First-principles data

HSE06@PBE predicts that Ga2AlAs2Sb [Cm] (+0.75% shear strain between [001] and [010]) has a calculated band gap of 0.69 eV.
PBE predicts that TbCrSi3 [Cmmm] has an average volume per atom of 17.4 Å3/atom.
GFN1-xTB (tight binding) gives In2GaAl3P6 [P-4m2] an average volume per atom of 23.0 Å3/atom.
LDA gives LiFe2ZnAs2 [Pmma] ((001) biaxial strain, ε = -1%) a calculated band gap of 0.00 eV.